{"formula": "PtO + F channel of gas-phase PtOF dissociation", "xc": "PBE0-D3(BJ)//ωB97X-D3(BJ)", "remark": "not checked against measurements; a ground state's spin is unsure", "bond dissociation energy at 0 K [eV]": 3.90}
{"formula": "BiReO4", "sg": "Cmcm", "case": "r2SCAN structure, axes a < c < b", "xc": "PBEsol + Boltzmann transport with a constant relaxation time", "remark": "the same calculation in r2SCAN missed its lab check on Hall coefficients for a constant mean free path; the mean Hall coefficient's sign depends on the scattering that is assumed; so anisotropic that a polycrystal's value can lie far from the mean; numerically unsure, as it hardly conducts in one direction", "ordinary weak-field Hall coefficient at 295 K (negative if electron-like) (field along a) [×10⁻¹⁰ m³/C]": 1.07, "ordinary weak-field Hall coefficient at 295 K (negative if electron-like) (field along b) [×10⁻¹⁰ m³/C]": 0.265, "ordinary weak-field Hall coefficient at 295 K (negative if electron-like) (field along c) [×10⁻¹⁰ m³/C]": -0.836, "ordinary weak-field Hall coefficient at 295 K (negative if electron-like) (averaged over directions) [×10⁻¹⁰ m³/C]": 0.168}
{"formula": "orthorhombic PtSi(101)", "sg": "Pnma", "case": "outer planes as cut: Pt/Pt/Si/Si at depths of 0.0/0.1/0.2/0.9 Å, axes: 5.7 × 3.6 × 6.0 Å", "xc": "optB88-vdW//rev-vdW-DF2", "remark": "not checked against measurements", "work function [eV]": 5.23, "expt.": "PtSi (Pnma): work function 5.4 eV (300 K)"}
{"formula": "amorphous Ga2O3", "case": "Ga atom (bonded to 4 O; 2.63 Å from the defect) at an O vacancy holding two H (charge +2; as one H on metal and a hydroxyl; the missing O was bonded to 4 Ga; nearest metals Ga at 1.8 Å, Ga at 2.1 Å, Ga at 2.2 Å, Ga at 2.4 Å and Ga at 3.3 Å)", "xc": "HSE06 on r2SCAN geometries", "remark": "such values missed their lab check; a learned potential made the glass", "quadrupole coupling C_Q of ⁷¹Ga [MHz]": 39.7}
{"formula": "cubic BN", "sg": "F-43m", "case": "in tension along [111], other stresses relaxed", "xc": "DFT-r2SCAN", "true tensile stress (at 1% tensile strain) [GPa]": 9.63, "true tensile stress (at 2.5% tensile strain) [GPa]": 22.7, "true tensile stress (at 5% tensile strain) [GPa]": 40.7, "true tensile stress (at 7.5% tensile strain) [GPa]": 52.8, "true tensile stress (at 8.8% tensile strain) [GPa]": 55.1, "true tensile stress (at 9.5% tensile strain) [GPa]": 55.7}
{"formula": "HF/H3O⁺ pathway for Si–O cleavage of the SiO_xN_y model cluster Si(NH2)3-OSiH3 in water", "case": "3 further explicit waters, etchant at 1 mol/L, its parts already together, associative path", "xc": "ωB97M-V/C-PCM//B3LYP-D4", "remark": "this method missed its lab check; the change with temperature is unreliable; probably overstates the barrier, as another protonated group would leave first", "log10 of the Eyring rate per bond in s⁻¹ (80 °C, 1 mol/L of preassociated etchant)": -2.6}
{"formula": "N2 adsorbed on Co/Si-terminated CoSi(100) precovered with 9.4 SiCl per nm²", "case": "1.17 nm² cell", "xc": "rev-vdW-DF2", "remark": "this method missed its lab check on clean surfaces", "adsorption energy (negative if bound) [eV]": -0.10}
{"formula": "InGaZnO4", "sg": "P2/m", "case": "F on O's site next to N on O's site, Ga and Zn ordered in rows, charge +1, spin 1/2, on the O site with 2 Ga and 2 Zn at a mean 2.03 Å and the O site with 3 In and 1 Zn at a mean 2.12 Å, about Cs symmetry, nucleus: Zn with 3 O at 1.94 to 2.15 Å, 1 N at 1.95 Å and 1 F at 2.20 Å, 1.95 Å from the atom with the most spin", "xc": "r2SCAN on HSE06 geometries", "quadrupole coupling eQVzz/h of ⁶⁷Zn [MHz]": 28.6, "net spin on the atom (in its Voronoi cell) [electrons]": 0.006}
{"formula": "rutile-structured TiO2 with 1 aluminum substituted for titanium and 1 interstitially incorporated hydrogen per 8 formula units", "case": "lowest arrangement found, (110) film at 0% biaxial strain, space group P1", "xc": "DFT (LDA)", "remark": "not checked against measurements", "strain energy relative to the stress-free cell [meV per formula unit]": 0.0, "mean in-plane stress (positive if tensile) [GPa]": 0.0}
{"formula": "OH-terminated m-HfO2(-111) (terminal OH: 2.3 nm⁻², bridging OH: 2.3 nm⁻²)", "case": "Hf atom (in C3H9HfNO; bonded to N and O, and to 3 O of the surface) of the adsorbed product of the step (O)2Hf(NEtMe)2* + H2O → (O)2Hf(NEtMe)(OH)* + HNEtMe (earlier: Hf(NEtMe)4 binds at O-H and loses NEtMe as HNEtMe, then the grafted group loses NEtMe as HNEtMe to another O-H), coverage 0.76 per nm²", "xc": "HSE06 ΔSCF on r2SCAN+rVV10 geometries", "remark": "its lab check passed, but had no case like this; the product may have lower forms; less sure for a transition metal in a compound", "core-level Hf 4f7/2 binding-energy shift (relative to the substrate's own line) [eV]": -0.51}
{"formula": "aqueous conversion of [Zn(C7H6N2)(OH)(H2O)2]⁺ (tetrahedral, singlet, ligand bound by 1 ring N, protonated at ring N) to [Zn(C7H5N2)(H2O)5]⁺ (octahedral, singlet, ligand bound by 1 ring N)", "case": "balanced by liquid water; ligand, in any protonation state: benzimidazole", "xc": "PBE0-D3(BJ)/SMD//B3LYP-D4 with no outer waters", "remark": "not checked against measurements", "standard Gibbs energy change at 25 °C [kJ/mol]": 26.6}
{"formula": "orthorhombic RuSb", "sg": "Pnma", "xc": "r2SCAN + spin-orbit coupling + Boltzmann transport", "remark": "the same calculation in r2SCAN missed its lab check; the mean free path is too short for Boltzmann transport to be reliable", "phonon-limited resistivity at 373 K (along a) [μΩ cm]": 132, "phonon-limited resistivity at 373 K (along b) [μΩ cm]": 46.6, "phonon-limited resistivity at 373 K (along c) [μΩ cm]": 96.2, "phonon-limited resistivity at 373 K (averaged over directions) [μΩ cm]": 76.1}
{"formula": "monoanion [MnO3(OH)]⁻ in water solution", "case": "tetrahedral, doublet", "xc": "ωB97M-V/SMD//B3LYP-D4 with no outer waters", "intrinsic atomic orbital charge on Mn [e]": 1.53, "mean intrinsic atomic orbital charge per oxo ligand [e]": -0.70, "intrinsic atomic orbital charge on the hydroxide ligand [e]": -0.43, "intrinsic atomic orbital charge on the most positive H [e]": 0.410, "spin population on Mn": 0.87}
{"formula": "the aqueous conversion of [VOF2(OH)(H2O)2] (distorted octahedral, singlet) to [VOF2(OH)] (tetrahedral, singlet)", "case": "balanced by liquid water", "xc": "LC-ωPBE-D3(BJ)/SMD//B3LYP-D4 with no outer waters", "remark": "not checked against measurements", "standard Gibbs energy change at 25 °C [kJ/mol]": -13.4}
{"formula": "amorphous Ga-Zn mixed oxide with a molar Ga-to-Zn ratio of 1:2", "case": "Zn atom (neighbours O at 1.97, 1.98, 2.01, 2.15 and 2.36 Å; nearest metal Zn at 2.76 Å; 4.82 Å from the defect) at interstitial H (charge 0; as a hydroxyl; nearest metals Ga at 2.4 Å, Zn at 2.5 Å, Ga at 2.6 Å, Zn at 2.7 Å and Zn at 2.8 Å)", "xc": "LAK on r2SCAN geometries", "remark": "a learned potential made the glass; this form is never the stable one in HSE06", "net s spin on the atom (in its PAW sphere) [electrons]": 0.003, "net p spin on the atom (in its PAW sphere) [electrons]": 0.002, "net d spin on the atom (in its PAW sphere) [electrons]": 0.001}
{"formula": "isolated Cu adatom on strained Au(111) (in-plane ε_xx = ε_yy = −3%)", "xc": "transition-state theory on r2SCAN+rVV10", "remark": "not checked against measurements; only a scale, as the barrier is under 3 kT", "rate per path of hopping in the easiest direction (25 °C) [s⁻¹]": 2.5e+11, "rate per path of hopping in the easiest direction (100 °C) [s⁻¹]": 3.9e+11, "rate per path of hopping in the easiest direction (250 °C) [s⁻¹]": 6.7e+11, "rate per path of hopping in the easiest direction (400 °C) [s⁻¹]": 8.9e+11}